First-principles data

r2SCAN run on VO2 [Pa-3, No. 205] finished: density of states within about 0.4 eV of the Fermi energy = 0.477 states/eV per atom, spin polarisation near the Fermi level = 99.97 %, max. atomic spin moment ms = 1.135 μ_B
TM run on FeRh4In5 [P4/mmm, No. 123], lattice parameters set to FeCo4In5 values (remark: doubtful) finished: spin polarisation near the Fermi level = -7.07 %
r2SCAN run on Nb2Pb [I4/mmm, No. 139] finished: Debye temperature ΘD from the average sound velocity = 323.3 K
SevenNet-l3i5+D3(BJ) (machine-learned potential) run on MgCd2Zn2O5 [P1, No. 1], P1-type ordering finished: enthalpy of formation = -1.50 eV/atom
PBEsol run on Co4Fe [R-3m, No. 166] finished: volume = 10.6 A^3/atom
MACE-MPA-0 (machine-learned potential) run on YScTi2V2Ir4 [C222, No. 21], (001) biaxial strain, ε = -4.5% (remark: doubtful: it relaxed to a cell whose proportions differ from the given one's by over 8%) finished: strain energy per atom = 45.76 meV per atom, mean biaxial stress (tension positive) = -8.717 GPa
PET-OMat-S (machine-learned potential) run on ZrRhPdPt [Pmmm] finished: enthalpy of formation = -0.88 eV/atom
AM05 run on Cd5HgSSe5 [P3m1, No. 156] finished: calculated band gap = 0.48 eV
PBEsol run on BaSrCa2P2O [I4mm, No. 107] finished: volume = 24.0 A^3/atom
PBEsol run on Ga2Al3N3P2 [R3m] finished: density of states within about 0.2 eV of the Fermi energy = 0.115 states/eV per atom
PET-OMat-S (machine-learned potential) run on BaAg2 [P6/mmm, No. 191] finished: GH = 13.77 GPa, Young's modulus (Voigt–Reuss–Hill average) = 35.98 GPa, elastic stiffness c11 = 57.07 GPa, elastic stiffness c12 = 32.31 GPa, elastic stiffness c13 = 20.71 GPa, elastic stiffness c33 = 33.69 GPa
r2SCAN run on Y3CoZn2Al3 [P-62m, No. 189] finished: ρ = 5.097 g/cm³, mean NN distance = 2.707 Å, length of lattice vector a = 6.961 Å, c = 4.173 Å, mean bond length between the Co site and its 9 nearest neighbours = 2.670 Å
PBEsol run on Pb4Sn4SeTe7 [R3m, No. 160] (remark: doubtful: the gap is so narrow that the bands may be inverted) finished: hole eff. mass (directional harmonic avg.) = 0.070 m_0
LDA run on W3MoS7Te [P3m1, No. 156] (remark: doubtful: the gap is so narrow that the bands may be inverted) finished: electron effective mass m* = 0.43 m_0
mTASK run on Pb2Hg2ZnTe5 [I-4m2, No. 119] finished: hole eff. mass (directional harmonic avg.) = 0.531 m_0
PBEsol run on CaCo5 [P6/mmm, No. 191], under +1.2% shear between [11-20] and [1-100] finished: mean NN distance = 2.462 Å, smallest first-neighbour distance of calcium = 2.802 Å, longest Ca bond length in the first coordination shell = 3.123 Å
r2SCAN run on Sr4PSbICl [P-1, No. 2], P2/m-type ordering finished: length of lattice vector a = 4.649 Å, unit-cell parameter b = 8.104 Å, c = 8.106 Å, ρ = 3.860 g/cm³, mean NN distance = 3.175 Å
MACE-MPA-0 (machine-learned potential) run on Ag2PbSiO4 [I-4] finished: lowest optical-branch frequency at the BZ center (negative for an imaginary mode) = -41.99 cm-1
r2SCAN run on MnVSe3 [P21/m, No. 11] finished: max. atomic spin moment ms = 3.800 μ_B
HSE06 run on Co6PtNi [C2/m] finished: magnetization M = 1.63 μB per atom
PBEsol run on UCuAs2 [P4/nmm, No. 129], (001) biaxial strain, ε = +1.5% finished: calculated band gap = 0.00 eV
LDA run on CdHgZnSe3 [P3m1, No. 156] finished: volume = 25.5 A^3/atom
PBEsol run on Pd5Sn [C2/m, No. 12], lattice parameters set to Au5Sn values finished: density of states within about 0.2 eV of the Fermi energy = 0.767 states/eV per atom
DD-RSH-CAM run on C5H5Br2N [Pca21, No. 29] finished: calculated direct band gap = 5.229 eV